Simulation summary

Q: What does r2SCAN+rVV10 give for a Ti atom (in C9H21O3Ti; bonded to 3 O, and to N of the surface) of the adsorbed product of the step N-H* + Ti(OiPr)4 → N-Ti(OiPr)3* + iPrOH on fully NH-covered TiN(111), with NH on the N sites that continue the bulk lattice (coverage 1.08 per nm²) (remark: an idealized termination; the product may have lower forms)?
A: The bond length d(Ti-O) is 1.83 Å, the distance from adsorbate Ti to the bonded surface N atom is 1.87 Å and the height above the topmost non-hydrogen atom of the adsorbate-free surface is 1.9 Å.